First-principles data

[r2SCAN+rVV10] graphene-supported single Re adatom (remark: functionals disagree on its spin): distance to the nearest C atom (at the easiest hop's saddle) = 3.44 Å, height above the clean surface's outermost atom (at the easiest hop's saddle) = 3.31 Å, Bader charge (at the easiest hop's saddle) = 0.03 e, magnitude of its Hirshfeld spin moment (at the easiest hop's saddle) = 4.95 μB
[r2SCAN+rVV10] W/TaC(100) (single adatom, bare surface): distance to the nearest C atom (at the easiest hop's saddle) = 1.94 Å, height above the clean surface's outermost atom (at the easiest hop's saddle) = 1.71 Å, Bader charge (at the easiest hop's saddle) = 0.19 e, magnitude of its Hirshfeld spin moment (at the easiest hop's saddle) = 0.80 μB